{"compound": "monoclinic AgNCO", "space_group": "P2_1/m", "system": "arsenic incorporated on the oxygen sublattice, 1/8 substitution", "method": "r2SCAN+D3(BJ)", "a-axis lattice constant [Å]": 3.845, "cell length b [Å]": 5.892, "lattice constant c [Å]": 5.729, "average distance from the dopant site to its nearest neighbor [Å]": 1.847, "atomic volume change ΔΩ/Ω0 [%]": 4.060}